First-principles data

- amorphous In-Ga-Zn-O (In:Ga:Zn = 2:1:2), In atom (bonded to 6 O; 2.80 Å from the defect) at interstitial H (charge -1; as a hydroxyl; nearest metals In at 2.6 Å, In at 2.7 Å, Ga at 2.7 Å, In at 2.8 Å and In at 3.0 Å): HSE06 on r²SCAN geometries (remark: such values missed their lab check, which had only other elements; a learned potential made the glass; it may ionize in a larger cell; metals trap two of the electrons, and in HSE06 such forms are almost never as stable as charge +1; includes a lasting rearrangement of the glass) ¹¹⁵In nuclear quadrupole coupling constant (C_Q) -334 MHz
- amorphous In-Ga-Zn-O (In:Ga:Zn = 2:1:3), In atom (bonded to 5 O at 2.02 to 2.20 Å), defect-free, quenched sample 5: DFT-r2SCAN (remark: such values missed their lab check, which had only other elements; a learned potential made the glass) ¹¹⁵In nuclear quadrupole coupling constant (C_Q) -123 MHz, asymmetry parameter of the nuclear quadrupole interaction 0.09
- amorphous In-Ga-Zn-O (In:Ga:Zn = 3:1:1), In atom (bonded to 6 O at 2.11 to 2.35 Å), defect-free, quenched sample 7: DFT-r2SCAN (remark: such values missed their lab check, which had only other elements; a learned potential made the glass) ¹¹⁵In nuclear quadrupole coupling constant (C_Q) -135 MHz, asymmetry parameter of the nuclear quadrupole interaction 0.80
- amorphous In-Ga-Zn-O (In:Ga:Zn = 3:2:1), In atom (bonded to 6 O; 2.68 Å from the defect) at interstitial H (charge -1; as a hydroxyl; nearest metals Ga at 2.3 Å, Zn at 2.6 Å, In at 2.7 Å, Ga at 2.7 Å and Ga at 3.0 Å): HSE06 on r²SCAN geometries (remark: such values missed their lab check, which had only other elements; a learned potential made the glass; it may ionize in a larger cell; metals trap two of the electrons, and in HSE06 such forms are almost never as stable as charge +1) ¹¹⁵In nuclear quadrupole coupling constant (C_Q) 167 MHz
- non-crystalline In-Zn oxide of metal composition In:Zn = 1:1, In atom (bonded to 5 O; to 6 O without the defect; 2.52 Å from the defect) at an O vacancy (charge +2; the missing O was bonded to 4 In; nearest metals In at 2.3 Å, In at 2.5 Å, In at 2.7 Å, In at 2.8 Å and Zn at 3.1 Å): LAK on r²SCAN geometries (remark: such values missed their lab check, which had only other elements; a learned potential made the glass; includes a lasting rearrangement of the glass; the sign means little, as η is near 1) ¹¹⁵In nuclear quadrupole coupling constant (C_Q) -178 MHz
- non-crystalline In-Ga oxide of metal composition In:Ga = 1:2, In atom (bonded to 6 O at 2.06 to 2.28 Å), defect-free, quenched sample 5: DFT-r2SCAN (remark: such values missed their lab check, which had only other elements; a learned potential made the glass) ¹¹⁵In nuclear quadrupole coupling constant (C_Q) -186 MHz, asymmetry parameter of the nuclear quadrupole interaction 0.83
- amorphous In-Ga oxide (In:Ga = 3:1), In atom (bonded to 6 O; 3.92 Å from the defect) at interstitial H (charge -1; as a hydroxyl; nearest metals Ga at 2.3 Å, Ga at 2.4 Å, In at 2.8 Å, In at 3.0 Å and In at 3.1 Å): LAK on r²SCAN geometries (remark: such values missed their lab check, which had only other elements; a learned potential made the glass; it may ionize in a larger cell; metals trap two of the electrons, and in HSE06 such forms are almost never as stable as charge +1) ¹¹⁵In nuclear quadrupole coupling constant (C_Q) -227 MHz
- non-crystalline In-Ga oxide of metal composition In:Ga = 2:1, In atom (bonded to 5 O at 2.07 to 2.53 Å), defect-free, quenched sample 4: HSE06 on r²SCAN geometries (remark: such values missed their lab check, which had only other elements; a learned potential made the glass) ¹¹⁵In nuclear quadrupole coupling constant (C_Q) 148 MHz
- non-crystalline In-Zn oxide of metal composition In:Zn = 1:2, In atom (with a share of the trapped electrons; neighbours O at 2.16, 2.18, 2.27 and 2.38 Å; nearest metal Zn at 2.67 Å; 1.72 Å from the defect) at an O vacancy with one H 2.6 Å away (charge -1; as H on metal; the missing O was bonded to 2 In and 1 Zn; the metals nearest to the vacant site are Zn at 1.7 Å, In at 1.7 Å, In at 1.9 Å, In at 3.2 Å and Zn at 3.7 Å): LAK on r²SCAN geometries (remark: such values missed their lab check, which had only other elements; a learned potential made the glass; metals trap two of the electrons, and in HSE06 such forms are almost never as stable as charge +1) ¹¹⁵In nuclear quadrupole coupling constant (C_Q) -225 MHz, asymmetry parameter of the nuclear quadrupole interaction 0.18
- amorphous In-Ga-Zn-O (In:Ga:Zn = 2:3:1), In atom (bonded to 6 O; 2.82 Å from the defect) at an O vacancy holding two H (charge +2; as one H on metal and a hydroxyl; the missing O was bonded to 2 In and 1 Ga; nearest metals Ga at 1.8 Å, In at 2.1 Å, In at 2.5 Å, Ga at 2.9 Å and Zn at 3.1 Å): LAK on r²SCAN geometries (remark: such values missed their lab check, which had only other elements; a learned potential made the glass) ¹¹⁵In nuclear quadrupole coupling constant (C_Q) 214 MHz
- amorphous In-Zn oxide (In:Zn = 5:1), In atom (bonded to 6 O; 3.45 Å from the defect) at interstitial H (charge -1; as a hydroxyl; nearest metals Zn at 2.6 Å, In at 2.6 Å, In at 2.7 Å, In at 2.8 Å and In at 2.8 Å): LAK on r²SCAN geometries (remark: such values missed their lab check, which had only other elements; a learned potential made the glass; it may ionize in a larger cell; metals trap two of the electrons, and in HSE06 such forms are almost never as stable as charge +1; includes a lasting rearrangement of the glass; the sign means little, as η is near 1) ¹¹⁵In nuclear quadrupole coupling constant (C_Q) 142 MHz
- amorphous In₂O₃ (a-In₂O₃), In atom (bonded to 5 O; 2.57 Å from the defect) at interstitial H (charge +1; as a hydroxyl; nearest metals In at 2.4 Å, In at 2.6 Å, In at 2.7 Å, In at 2.9 Å and In at 3.0 Å): DFT-r2SCAN (remark: such values missed their lab check, which had only other elements; a learned potential made the glass) ¹¹⁵In nuclear quadrupole coupling constant (C_Q) -239 MHz, asymmetry parameter of the nuclear quadrupole interaction 0.39
- amorphous In-Ga-Zn-O (In:Ga:Zn = 10:1:1), In atom (bonded to 6 O at 2.07 to 2.46 Å) (the lower in coupling of 2 such), defect-free, quenched sample 7: DFT-r2SCAN (remark: such values missed their lab check, which had only other elements; a learned potential made the glass) ¹¹⁵In nuclear quadrupole coupling constant (C_Q) -291 MHz, asymmetry parameter of the nuclear quadrupole interaction 0.45
- amorphous In-Ga-Zn-O (In:Ga:Zn = 4:1:1), In atom (bonded to 6 O; to 5 O without the defect; 3.90 Å from the defect) at an O vacancy with one H 2.5 Å away (charge -1; as H on metal; the missing O was bonded to 4 In; the metals nearest to the vacant site are In at 1.9 Å, In at 2.0 Å, In at 2.0 Å, In at 2.4 Å and In at 3.7 Å): DFT-r2SCAN (remark: such values missed their lab check, which had only other elements; a learned potential made the glass; the structure isn't a minimum in HSE06; it may ionize in a larger cell; metals trap two of the electrons, and in HSE06 such forms are almost never as stable as charge +1; includes a lasting rearrangement of the glass) ¹¹⁵In nuclear quadrupole coupling constant (C_Q) -203 MHz, asymmetry parameter of the nuclear quadrupole interaction 0.49
- amorphous InGaZnO₄ cooled from the melt at 3 K/ps, In atom (bonded to 5 O; 2.94 Å from the defect) at interstitial H (charge +1; as a hydroxyl; nearest metals Zn at 2.3 Å, Zn at 2.4 Å, Zn at 2.5 Å, Ga at 2.6 Å and In at 2.9 Å): HSE06 on r²SCAN geometries (remark: such values missed their lab check, which had only other elements; a learned potential made the glass; includes a lasting rearrangement of the glass) ¹¹⁵In nuclear quadrupole coupling constant (C_Q) 395 MHz
- non-crystalline In-Ga oxide of metal composition In:Ga = 1:1, In atom (bonded to 5 O at 2.04 to 2.26 Å) (the higher in coupling of 2 such), defect-free, quenched sample 6: DFT-r2SCAN (remark: such values missed their lab check, which had only other elements; a learned potential made the glass; the sign means little, as η is near 1) ¹¹⁵In nuclear quadrupole coupling constant (C_Q) 218 MHz, asymmetry parameter of the nuclear quadrupole interaction 0.90